We ran r²SCAN on intermetallic Pd6Cu2Ga in #69 and found that its B_0 is 174 GPa.

When intermetallic Ni2CuAl in #139 is calculated with r²SCAN, the CIELAB lightness L* is 80, the CIELAB a* (+ red, − green) is 2, the b* is 5 and the C*_ab is 6.

We ran r²SCAN on the cobalt gold telluride CoAuTe2 in #166 and found that its density of states at the Fermi level is 0.27 per eV per atom.

When the barium calcium tungsten oxide Ba2CaWO6 in #148 is calculated with r²SCAN, the distance between the nearest tungsten and oxygen atoms is 1.93 Å, the distance between the nearest calcium and oxygen atoms is 2.29 Å and the distance between the nearest barium and oxygen atoms is 2.80 Å.

When intermetallic LaSc2Pd4Zn in #166 is calculated with r²SCAN, the La 5d projected DOS at the Fermi level (states/eV per La atom) is 0.98, the La 4f projected DOS at the Fermi level (states/eV per La atom) is 0.070, the Sc 3d projected DOS at the Fermi level (states/eV per Sc atom) is 1.02, the Pd 4d projected DOS at the Fermi level (states/eV per Pd atom) is 0.10 and the Zn 3d projected DOS at the Fermi level (states/eV per Zn atom) is 0.012.

When CrSiSe3 in #148 is calculated with r2SCAN+rVV10, the in-plane (ab) electron effective mass is 0.82 mₑ and the c-axis electron effective mass is 3.1 mₑ.

When intermetallic ScAu2Al4 in #62 is calculated with r²SCAN, the distance between the nearest gold and aluminum atoms is 2.56 Å and the distance between the nearest scandium and aluminum atoms is 2.94 Å.

We ran r2SCAN+U on HfTaMoO6 in P-31c and found that its V_zz(O) is 4.21 ×10²¹ V/m², its electric field gradient asymmetry η at the oxygen nucleus is 0.47, its O quadrupolar coupling magnitude is 2.60 MHz and its maximum oxygen nuclear quadrupole resonance (NQR) frequency is 0.751 MHz.

When the barium ruthenium oxide Ba2Ru3O9 in #197 is calculated with r²SCAN, the magnetic moment is 0.0 Bohr magnetons per atom.

When InVSe3 in P21/m is calculated with r²SCAN, the magnetic ordering temperature in the mean-field approximation is 1220 K, the paramagnetic Curie–Weiss temperature is 1220 K and the magnon bandwidth W is 508 meV.

We ran r²SCAN on L10 ZnPt in #123 and found that its Pt 5d PDOS per atom integrated over occupied states is 9.3, its occupied Pt 5d band centre relative to E_F is -3.38 eV, its Zn 3d PDOS per atom integrated over occupied states is 10 and its occupied Zn 3d band centre relative to E_F is -7.41 eV.

When intermetallic Sc5TiAu4 in #123 is calculated with r²SCAN, the volume dependence of the magnetic moment, ∂ln m/∂ln V is 1.06 and the bulk modulus is 101 GPa.

When ZrTe2S in #11 is calculated with HSE, the computed E_g is 0.0 eV.

We ran r2SCAN+rVV10 on SnY6Te3Se2 in #12 and found that its E_form is -1.6 eV per atom.

When AsP3O9 in #9 is calculated with r²SCAN, the average volume of arsenic atoms by Bader partitioning is 12.3 Å^3, the average volume of phosphorus atoms by Bader partitioning is 2.9 Å^3 and the average volume of oxygen atoms by Bader partitioning is 16.1 Å^3.

We ran r²SCAN on intermetallic NbCo2Pt in #123 and found that its single-crystal elastic constant C11 is 404 GPa, its single-crystal elastic constant C12 is 182 GPa, its single-crystal elastic constant C13 is 172 GPa, its single-crystal elastic constant C33 is 347 GPa, its single-crystal elastic constant C44 is 173 GPa and its single-crystal elastic constant C66 is 164 GPa.